Calculations on a surface O atom (bonded to 3 Mo, and to Ta of the adsorbate; 0.1 Å above the adsorbate-free surface's top heavy atom; one of 2 alike) beside reacted TaCl5 (split into Cl4Ta (on Mo and O) and Cl (on Mo)) on Mo(110), with half a layer of O in threefold hollows (2×1) (coverage 0.89 per nm²) with r2SCAN+rVV10 (remark: other products may be lower) yield a shortest bond length O-Mo of 2.04 Å, a longest bond length O-Mo of 2.19 Å and a bond length O-Ta (to the adsorbate) of 2.00 Å.